The (0001) surface of Mn2Fe2Co in R3m was studied in r2SCAN, where its surface energy equals 2.2 J/m².
Within r2SCAN, HfWRu in P2$_{1}$/m is found to have a formation energy of -0.5 eV per atom.